Compound & Symmetry & System & Method & Remark & Result \\
\hline
reaction 6 AlH3(N(CH3)3)(g) + RuO4(g) → RuAl6(s) + 6 N(CH3)3(g) + 5 H2(g) + 4 H2O(g) & - & - & ωB97M-V with measured sublimation enthalpies and rev-vdW-DF2's formation energy of the solid & this method missed its lab check & reaction enthalpy at 298 K -10.88 eV \\
gaseous TaS & - & name: tantalum monosulfide & binary-encounter-Bethe (BEB) theory on G0W0 levels//ωB97X-D3(BJ) & not checked against measurements; a ground state's spin is unsure & total electron impact ionisation cross-section at 8 eV 0.145 Å²; total electron impact ionisation cross-section at 10 eV 1.04 Å²; total electron impact ionisation cross-section at 12 eV 2.53 Å²; total electron impact ionisation cross-section at 15 eV 4.70 Å²; total electron impact ionisation cross-section at 20 eV 7.19 Å²; total electron impact ionisation cross-section at 30 eV 9.79 Å² \\
N2H4* → NH2NH* + H* on Rh(111) precovered with 1.3 hfac nm⁻² & - & 1.57 nm² cell, hfac: hexafluoroacetylacetonate & rev-vdW-DF2 & this method missed its lab check on clean surfaces' barriers; any barrier to entering the layer is left out & TS energy vs. gas-phase reactant -1.08 eV \\
transition state of the gas-phase ligand exchange Ti(N(CH3)2)4 + SiH2Cl2 → TiH(N(CH3)2)3 + SiHCl2N(CH3)2 & - & singlet channel, step 2 out of 2 & ωB97X-D3(BJ) & - & d(Si–N) for the bond formed by the reaction 1.73 Å; MBO(Si–N) for the bond formed during the reaction 1.04 \\
α-germanium selenide & - & point defect Pb_Ge & r2SCAN+rVV10 & - & net atomic charge of Pb from Bader analysis, defect charge state 0 0.90 e \\
hydroxylated α-Al2O3(0001), with 15.3 bridging OH per nm² & - & band of the O-H stretch of hydrogen-bonded OH bonded to two Al (the lower in wavenumber of 2 such; 3 modes per cell) at the reacting site before the step O-SiMe3* + ZnEt2 → O-ZnEt* + SiMe3Et (earlier: SiMe3(NMe2) binds at O-H and loses NMe2 as HNMe2), 1.4 nm² cell & rev-vdW-DF2 & such values missed their lab check in r2SCAN+rVV10 & harmonic freq. (intensity-weighted avg.) 3434 cm^-1 \\
amorphous InGaZnO4 with a surface OH density of 6.9 nm⁻² & - & reaction O-InEt2* + H2O → O-InEt(OH)* + C2H6 (co-reactant's ligand exchange; following O-H* + InEt3 → O-InEt2* + C2H6; the grafted In is bonded to two O of the surface), lateral cell size 1.16 nm² & r2SCAN+rVV10 & one patch of a glass that a learned potential made & computed HOMO–LUMO gap of the thin slab before reaction (including surface states) 1.85 eV \\
monoclinic hafnium oxide & No. 14 & Ti_Hf–S_O center, q = 0, 4-fold coordinated O site, host O–Hf bond lengths 2.14–2.25 Å & DFT-r2SCAN & such values missed their lab check & O 1s binding energy shift relative to defect-free bulk in the initial-state approximation (single atom 3.3 Å from the defect centre) -0.01 eV; O 1s binding energy shift relative to defect-free bulk in the initial-state approximation (single atom 3.5 Å from the defect centre) -0.02 eV; O 1s binding-energy shift from the defect-free crystal in the initial-state approximation (average of 2 atoms 3.7 Å from the defect center) -0.10 eV; O 1s binding energy shift relative to defect-free bulk in the initial-state approximation (single atom 3.9 Å from the defect centre) -0.02 eV \\
W(110)-(2×1)-O (θ = 1/2, 3-fold hollow sites) & - & N atom (in H3N2; bonded to 2 H and N, and to W of the surface) of the adsorbed product of the step N2H4 → NHNH2* + H* (N2H4 dissociates at a bond to H), adsorption density 0.88 nm⁻² & r2SCAN on r2SCAN+rVV10 geometries & the product may have lower forms & Bader charge on N in the ground state -0.87 e; final-state Bader charge of N, including the core-hole charge -0.98 e; increase in the adsorbate's Bader electron population with the core hole (an overestimate of the charge transfer) 0.51 \\
H_i near the HfO2/GaN(0001) interface & - & a-HfO2 on Ga-face GaN(0001), interface 1, 1.3 Å into the a-HfO2, 1 O neighbours for q = +1, 2 Hf for q = -1 & HISS & one site in one model; a metastable level in HSE06; includes a wider rearrangement of the stack; the H stays a proton, with its electrons on the stack's own atoms; not converged with the cell's size; the same calculation in HSE06 missed its lab check & ε(0/-1) − E_VBM, GaN 2.23 eV \\
L10 TiAl(101) / 7.2 O atoms per nm² / L10 TiAl(101) junction & - & stack order bottom → top, close-packed atomic rows parallel, both electrodes aligned & r2SCAN + Landauer transport & this method missed its lab check on sharp joins of pure metals; an idealized interface; may not be converged; its magnetic state is unsure & average electron reflection probability R from the lower TiAl side 61.2 %; mean electron reflection probability for incidence from the upper TiAl 61.5 % \\
amorphous In-Zn oxide (In:Zn = 5:1) & - & O atom (bonded to 3 In; 3.42 Å from the defect) at interstitial H (charge +1; as a hydroxyl; nearest metals In at 2.6 Å, In at 2.7 Å, In at 2.8 Å, In at 2.9 Å and In at 3.1 Å) & LAK on r2SCAN geometries & such values missed their lab check; a learned potential made the glass & ¹⁷O quadrupolar coupling constant C_Q 5.60 MHz \\
amorphous In-Ga-Zn oxide (In:Ga:Zn = 2:3:1) & - & Ga atom (bonded to 4 O; to 5 O without the defect; 3.78 Å from the defect) at interstitial H (charge -1; as a hydroxyl; nearest metals Ga at 2.3 Å, Zn at 2.5 Å, In at 2.6 Å, Ga at 3.1 Å and In at 3.1 Å) & DFT-r2SCAN & such values missed their lab check; a learned potential made the glass; metals trap two of the electrons, and in HSE06 such forms are almost never as stable as charge +1; includes a lasting rearrangement of the glass & ⁷¹Ga quadrupolar coupling constant C_Q 19.7 MHz; η (EFG) 0.34 \\
Al2SbAs & P-4m2 & Cl on Sb's site, an ordered alloy & DFT-HSE06 & spin-orbit coupling matters here, and is left out & (+2/0) transition level above the valence band 0.60 eV; (+2/0) transition level below the conduction band 0.74 eV \\
4H-silicon carbide & - & Ti_Si–S_C center, 4H, q = +2, sites: C (4 Si at 1.89 Å) and Si (4 C at 1.88–1.89 Å) & DFT-r2SCAN & such values missed their lab check & C 1s binding-energy shift from the defect-free crystal in the initial-state approximation (average of 3 atoms 2.3 Å from the defect center) 0.46 eV; Si 2p binding-energy shift from the defect-free crystal in the initial-state approximation (average of 3 atoms 2.9 Å from the defect center) 1.26 eV; C 1s binding-energy shift from the defect-free crystal in the initial-state approximation (average of 4 atoms 3.4 Å from the defect center) 0.83 eV; C 1s binding energy shift relative to defect-free bulk in the initial-state approximation (single atom 3.5 Å from the defect centre) 1.78 eV; Si 2p binding-energy shift from the defect-free crystal in the initial-state approximation (average of 3 atoms 3.6 Å from the defect center) 0.83 eV; C 1s binding-energy shift from the defect-free crystal in the initial-state approximation (average of 3 atoms 4.3 Å from the defect center) 0.87 eV \\
gaseous AlCl(NH2) & - & name: amidochloroaluminium & binary-encounter-Bethe (BEB) theory on G0W0 levels//ωB97X-D3(BJ) & not checked against measurements & total electron impact ionisation cross-section at 70 eV 9.49 Å²; total electron impact ionisation cross-section at 100 eV 8.96 Å²; total electron impact ionisation cross-section at 200 eV 6.82 Å²; total electron impact ionisation cross-section at 500 eV 3.87 Å²; total electron impact ionisation cross-section at 1000 eV 2.31 Å² \\
reaction Ru(dmpd)2* + O* → Ru(CH3C(CH)CHC(CH2)CH3)(dmpd)* + OH* on Ru(10-15) precovered with 5.9 O per nm² & - & 1.69 nm² cell, dmpd: 2,4-dimethylpentadienyl & rev-vdW-DF2 & the layer rearranges into a higher form than its reference, and a lower one may exist; the search may have missed a lower arrangement of the layer & length of the breaking C-H bond in the transition state 1.39 Å; H-O separation at the saddle point for the nascent bond 1.30 Å; magnitude of the imaginary frequency at the transition state in the rigid-slab approximation 1377 cm^-1; net Bader charge of the adsorbate at the transition state -0.99 e; zero-point energy correction to the forward activation energy -0.14 eV \\
bare Cu(111) facet & - & reaction F* + SiF3* → SiF4 (ligand's removal by a reducing agent's fragment; following SiF4 → SiF3* + F*; the grafted Si is bonded to two Cu of the surface), lateral cell area of 0.88 nm² & RPBE//r2SCAN+rVV10 & not checked against measurements; includes a rearrangement after desorption & energy required to desorb the gaseous product -1.66 eV \\
cadmium telluride & - & point defect Rh_Cd & DFT-HSE06 & - & zero-phonon line energy E_ZPL for capture of a hole by the defect with charge -1 1.22 eV; structural relaxation energy after a defect of charge -1 captures a hole 0.25 eV; mean phonon energy ħω for hole capture at q = -1 13 meV; lower bound on the electron–phonon coupling strength (Huang–Rhys S) for hole capture at defect charge -1 20.2; classical barrier ΔEb for non-radiative hole capture in the -1 charge state 0.92 eV; luminescence band maximum for radiative capture of a hole by the defect with charge -1 0.97 eV \\
GeH(SiH3)2-H + ClO⁻ reaction (Ge-H oxidation in water, cluster model of SiGe) & - & 3 additional explicit water molecules, 1 M etchant, single-step oxidation & PBE0-D3(BJ)/SMD//B3LYP-D4 & this method missed its lab check & Gibbs free energy of the reactant complex relative to the separated reactants at 25 °C 31.2 kJ/mol; Gibbs energy of the transition state relative to the separated reactants (Ge-O forms, H-O forms, Ge-H breaks and O-Cl breaks, 25 °C) 102.0 kJ/mol; Gibbs free energy of the product complex relative to the separated reactants at 25 °C -304.2 kJ/mol \\
gaseous CF2ICF2I & - & name: tetrafluoro-1,2-diiodoethane & binary-encounter-Bethe (BEB) theory on Hartree-Fock orbitals with an ωB97M-V threshold & this method missed its lab check & maximum total EI cross section 15.2 Å² \\
bare, unpassivated (10-10) GaN & - & Si atom (in SiH3; bonded to 3 H, and to N of the surface) of reacted SiH4 (split into SiH3 (on N) and H (on Ga)), adsorption density 1.01 nm⁻² & r2SCAN ΔSCF on r2SCAN+rVV10 geometries & its lab check passed, but had no case like this; other products may be lower & Si 2p3/2 binding energy (referenced to the vacuum level of the adsorbate-free surface, calibrated to one measured line) 106.17 eV \\
amorphous InZnO_x (In/Zn = 1/3) & - & O atom (neighbours Zn at 1.95 Å (which has 5 O), Zn at 2.00 Å (4 O), In at 2.11 Å (5 O), In at 2.28 Å (5 O); 3.44 Å from the defect) at an O vacancy holding one H (charge -1; as H on metal; the missing O was bonded to 1 In and 3 Zn; nearest metals Zn at 1.9 Å, Zn at 2.0 Å, Zn at 2.1 Å, In at 2.2 Å and Zn at 3.1 Å) & HSE06 on r2SCAN geometries & such values missed their lab check; a learned potential made the glass; it may ionize in a larger cell; metals trap two of the electrons, and in HSE06 such forms are almost never as stable as charge +1 & ¹⁷O quadrupolar coupling constant C_Q 2.02 MHz; η (EFG) 0.26 \\
amorphous Ga-Zn oxide (Ga:Zn = 1:2) & - & O atom (bonded to 2 Ga and 1 Zn at 1.82 to 2.02 Å), defect-free, quenched sample 7 & r2SCAN with semicore states & such values missed their lab check; a learned potential made the glass & ¹⁷O quadrupolar coupling constant C_Q 5.39 MHz \\
bare AlN(10-10) & - & ordered monolayer of the amine C18H39N (R-NH2 → RNH2*, R = octadecyl), 2.59 molecules per nm², 2 per cell & r2SCAN+rVV10 on rev-vdW-DF2 geometries & not checked against measurements; protons moved, so the layer isn't quite the equation's product & monolayer formation energy per molecule from the uncoated substrate and the vapor (negative values favorable) -4.05 eV \\
indium phosphide & No. 216 & C substituting for P at the In core of a 90° Shockley partial, Burgers vector 1/6⟨112⟩, line along ⟨110⟩, glide plane (111), core structure: glide set, with the double-period reconstruction, one defect per 16.7 Å of line & HSE06 on r2SCAN geometries & not checked against measurements; includes the potential of a charged line, which depends on the cell & +1/-1 charge-state transition energy at the dislocation core, referenced to the bulk valence band edge 1.23 eV \\
otherwise clean Si(001)-(2×1) with a Ge top layer & - & reaction AsH2* → AsH* + H* (decomposition of an adsorbed fragment; the group's H moves to a surface Ge atom that is two bonds from its site, and its As atom bonds to a surface Ge atom that is two bonds from its site) at the two atoms of one dimer (Ge-AsH2 and Ge-H), lateral cell area of 2.36 nm² & RPBE//r2SCAN+rVV10 & r2SCAN+rVV10 missed its lab check on barriers; a bare dimer is flat rather than buckled in some state; a spin crossing wasn't calculated; a state with two lone dangling bonds may have a lower, spin-polarized form; its electronic state is in doubt & forward activation energy 1.02 eV; reverse reaction barrier 0.65 eV \\
cubic boron nitride & - & diffusion of interstitial Au, path: the lowest for long-range travel, charge +1 & DFT-r2SCAN & not checked against measurements & Em 3.82 eV; migration volume (positive if pressure raises the barrier) 2.7 Å3; minimum ∂Em/∂ε_biax over orientations, (001) plane, tensile strain positive -140 meV/%; strain derivative of the migration barrier for biaxial strain in the (001) plane (tensile positive), maximum over orientations -65 meV/%; min. dE_m/dε over orientations (uniaxial stress ∥ [110], tensile ε > 0) -291 meV/%; max. dE_m/dε over orientations (uniaxial stress ∥ [110], tensile ε > 0) 225 meV/% \\
Hf2Si2O5N2 in the amorphous state & - & reaction Si-O + HCl → Si-Cl + H-O of one molecule with one Si-O bond, averaged over 3 representative bonds & r2SCAN on r2SCAN+rVV10 geometries & the same calculation in r2SCAN+rVV10 missed its lab check on reaction energies; a learned potential made the glass; the search is unsure in glasses with a metal; many such bonds gave no path; at some sites the attacked bond doesn't fully break & reaction energy relative to the gas-phase molecule and the pristine glass (negative = exothermic) 2.47 eV \\
amorphous SnO2 & - & one H2O molecule, at one cell's bottleneck, in a ring of 5 Sn and 5 O atoms, centred 0.96 Å from the nearest atom of the undisturbed glass, closest contact H to O 1.33 Å & transition-state theory on r2SCAN+rVV10 & not checked against measurements; a learned potential made the glass; bonds of the glass change; for the intact gas, which may also react with the glass; the barrier is only a lower bound for its path; uncertain by an order of magnitude or more; a real film may be far more permeable & log₁₀[P/(mol m⁻¹ s⁻¹ Pa⁻¹)] (that cell, dilute gas, 200 °C) -43.5; log₁₀[P/(mol m⁻¹ s⁻¹ Pa⁻¹)] (that cell, dilute gas, 400 °C) -35.5 \\
silicon & - & In_Si–Au_Si center, charge -1, spin 1/2, about Cs symmetry, nucleus: In with 3 Si at 2.53 to 2.54 Å and 1 Au at 2.74 Å, part of the defect, 3.84 Å from the atom with the most spin & PBEsol on HSE06 geometries & - & Voronoi spin population of the atom 0.014 electrons \\
amorphous InGaO_x (In/Ga = 1/5) & - & Ga atom (neighbours O at 1.84, 1.85, 1.90 and 1.91 Å; nearest metal Ga at 3.07 Å; 3.9 Å from the defect) at an O vacancy holding one H (charge 0; as H on metal; the missing O was bonded to 1 In and 2 Ga; nearest metals Ga at 1.8 Å, Ga at 2.2 Å, In at 2.2 Å, Ga at 2.9 Å and Ga at 3.3 Å) & LAK on r2SCAN geometries & not checked against measurements; a learned potential made the glass; it may ionize in a larger cell; the isotropic part lacks core polarization; this form is never the stable one in HSE06 & isotropic ⁶⁹Ga hyperfine interaction A_iso 111 MHz; smallest-magnitude principal component of the ⁶⁹Ga HFC tensor 100 MHz; principal ⁶⁹Ga hyperfine coupling constant of intermediate magnitude 102 MHz; principal value of A(⁶⁹Ga) with the largest magnitude 130 MHz \\